We ran r²SCAN+rVV10 on a surface Rh atom (bonded to 9 Rh, and to Hf of the adsorbate; level with the adsorbate-free surface's top heavy atom) beside intact adsorbed HfCl4 on bare Rh(111) (coverage 1.01 per nm²) and found that its minimum Rh–Rh bond length is 2.62 angstrom, its upper end of the Rh–Rh bond-length range is 2.80 angstrom and its substrate–adsorbate bond distance d(Rh–Hf) is 2.47 angstrom.